Cr4GaMnS8 [F-43m] (T = 600 K) was studied in DFT (r2SCAN), where its frequency at 50% cumulative lattice thermal conductivity equals 60 cm-1 and its frequency at 90% cumulative lattice thermal conductivity equals 151 cm-1. Within r2SCAN+rVV10, 4H-SnSe2 (T = 300 K) is found to have a frequency at 50% cumulative lattice thermal conductivity of 49 cm-1 and a frequency at 90% cumulative lattice thermal conductivity of 110 cm-1. Within DFT (r2SCAN), ZrCuSiAs-type MnLaAsO [P4/nmm] (T = 600 K) is found to have a frequency at 50% cumulative lattice thermal conductivity of 63 cm-1 and a frequency at 90% cumulative lattice thermal conductivity of 221 cm-1. Rb2ScSi4O10F [I4/m] (at 600 K) was studied in DFT (r2SCAN), where its frequency at 50% cumulative lattice thermal conductivity equals 131 cm-1 and its frequency at 90% cumulative lattice thermal conductivity equals 469 cm-1. Within DFT (r2SCAN), BiGaNi2Ti2 [I-42d] (T = 300 K) is found to have a frequency at 50% cumulative lattice thermal conductivity of 54 cm-1 and a frequency at 90% cumulative lattice thermal conductivity of 99 cm-1. Within DFT (r2SCAN), Dy2CuS2O14Te2 [P-1] (T = 600 K) is found to have a frequency at 50% cumulative lattice thermal conductivity of 46 cm-1 and a frequency at 90% cumulative lattice thermal conductivity of 327 cm-1. sulvanite-type TaCu3Te4 (T = 300 K) was studied in r2SCAN+rVV10, where its frequency at 50% cumulative lattice thermal conductivity equals 34 cm-1 and its frequency at 90% cumulative lattice thermal conductivity equals 60 cm-1. Zr3ScSb2 [I4mm] (T = 300 K) was studied in DFT (r2SCAN), where its frequency at 50% cumulative lattice thermal conductivity equals 71 cm-1 and its frequency at 90% cumulative lattice thermal conductivity equals 160 cm-1. Within DFT (r2SCAN), Ca3C3Se [P-6m2] (T = 300 K) is found to have a frequency at 50% cumulative lattice thermal conductivity of 79 cm-1 and a frequency at 90% cumulative lattice thermal conductivity of 242 cm-1. Within r2SCAN+rVV10, MgBa2SbAs [Cmc21] (T = 300 K) is found to have a frequency at 50% cumulative lattice thermal conductivity of 29 cm-1 and a frequency at 90% cumulative lattice thermal conductivity of 76 cm-1. ordered Sr0.5Ca0.5F2 [I41/amd] (T = 600 K) was studied in DFT (r2SCAN), where its frequency at 50% cumulative lattice thermal conductivity equals 71 cm-1 and its frequency at 90% cumulative lattice thermal conductivity equals 230 cm-1. CaNbF7 [P21/m] (at 300 K) was studied in DFT (r2SCAN), where its frequency at 50% cumulative lattice thermal conductivity equals 67 cm-1 and its frequency at 90% cumulative lattice thermal conductivity equals 540 cm-1. alpha-AlH3 (T = 600 K) was studied in DFT (r2SCAN), where its frequency at 50% cumulative lattice thermal conductivity equals 167 cm-1 and its frequency at 90% cumulative lattice thermal conductivity equals 287 cm-1. Within DFT (r2SCAN), Pd2BaS4 [P21/m] (T = 600 K) is found to have a frequency at 50% cumulative lattice thermal conductivity of 41 cm-1 and a frequency at 90% cumulative lattice thermal conductivity of 141 cm-1. Within DFT (r2SCAN), Sr2TmSbO6 [P21/c] (at 600 K) is found to have a frequency at 50% cumulative lattice thermal conductivity of 59 cm-1 and a frequency at 90% cumulative lattice thermal conductivity of 200 cm-1. Within r2SCAN+rVV10, Al2Se2S [C2/m] (at 300 K) is found to have a frequency at 50% cumulative lattice thermal conductivity of 43 cm-1 and a frequency at 90% cumulative lattice thermal conductivity of 115 cm-1. Within DFT (r2SCAN), CdCu2SiSeS3 [Cm] (T = 300 K) is found to have a frequency at 50% cumulative lattice thermal conductivity of 31 cm-1 and a frequency at 90% cumulative lattice thermal conductivity of 59 cm-1. Within DFT (r2SCAN), CoAuS2 [R-3m] (at 300 K) is found to have a frequency at 50% cumulative lattice thermal conductivity of 100 cm-1 and a frequency at 90% cumulative lattice thermal conductivity of 226 cm-1. TiYSbO6 [P-31c] (T = 600 K) was studied in DFT (r2SCAN), where its frequency at 50% cumulative lattice thermal conductivity equals 72 cm-1 and its frequency at 90% cumulative lattice thermal conductivity equals 200 cm-1. Within DFT (r2SCAN), MgSrP2O7 [P21/c] (T = 600 K) is found to have a frequency at 50% cumulative lattice thermal conductivity of 63 cm-1 and a frequency at 90% cumulative lattice thermal conductivity of 269 cm-1. MnLu2S4 [Fd-3m] (T = 600 K) was studied in DFT (r2SCAN), where its frequency at 50% cumulative lattice thermal conductivity equals 29 cm-1 and its frequency at 90% cumulative lattice thermal conductivity equals 81 cm-1. TaSr3NaO6 [R-3c] (T = 600 K) was studied in DFT (r2SCAN), where its frequency at 50% cumulative lattice thermal conductivity equals 58 cm-1 and its frequency at 90% cumulative lattice thermal conductivity equals 183 cm-1. delafossite AgYbO2 (T = 600 K) was studied in DFT (r2SCAN), where its frequency at 50% cumulative lattice thermal conductivity equals 73 cm-1 and its frequency at 90% cumulative lattice thermal conductivity equals 172 cm-1. Na6WO6 [R-3] (at 600 K) was studied in DFT (r2SCAN), where its frequency at 50% cumulative lattice thermal conductivity equals 65 cm-1 and its frequency at 90% cumulative lattice thermal conductivity equals 237 cm-1. Within r2SCAN+rVV10, Cd3Te2Se [Cc] (T = 300 K) is found to have a frequency at 50% cumulative lattice thermal conductivity of 20 cm-1 and a frequency at 90% cumulative lattice thermal conductivity of 55 cm-1. Within DFT (r2SCAN), Zn2Cu2Sr3As4 [P-3m1] (T = 300 K) is found to have a frequency at 50% cumulative lattice thermal conductivity of 54 cm-1 and a frequency at 90% cumulative lattice thermal conductivity of 122 cm-1. Y4CaSi3O13 [P63] (T = 300 K) was studied in DFT (r2SCAN), where its frequency at 50% cumulative lattice thermal conductivity equals 75 cm-1 and its frequency at 90% cumulative lattice thermal conductivity equals 306 cm-1. Within r2SCAN+rVV10, ScCsGeS3 [P21/m] (T = 300 K) is found to have a frequency at 50% cumulative lattice thermal conductivity of 48 cm-1 and a frequency at 90% cumulative lattice thermal conductivity of 181 cm-1. Within DFT (r2SCAN), CuTi2O5 [C2/c] (at 300 K) is found to have a frequency at 50% cumulative lattice thermal conductivity of 81 cm-1 and a frequency at 90% cumulative lattice thermal conductivity of 284 cm-1. SrSi6N8 [Imm2] (T = 600 K) was studied in DFT (r2SCAN), where its frequency at 50% cumulative lattice thermal conductivity equals 219 cm-1 and its frequency at 90% cumulative lattice thermal conductivity equals 477 cm-1. Within DFT (r2SCAN), CuV3O8 [P-1] (at 600 K) is found to have a frequency at 50% cumulative lattice thermal conductivity of 68 cm-1 and a frequency at 90% cumulative lattice thermal conductivity of 274 cm-1. LiInMo2O8 [C2/c] (at 600 K) was studied in DFT (r2SCAN), where its frequency at 50% cumulative lattice thermal conductivity equals 71 cm-1 and its frequency at 90% cumulative lattice thermal conductivity equals 449 cm-1.